1. gaseous SeH(OSiMe3), name: hydrido(trimethylsiloxo)selenium: ωB97X-D3(BJ) net atomic charge of selenium in the Hirshfeld scheme 0.11 e, Hirshfeld (stockholder) charge of the terminal H directly attached to the central Se 0.04 e, Hirshfeld charge on the OSiMe3 ligand -0.14 e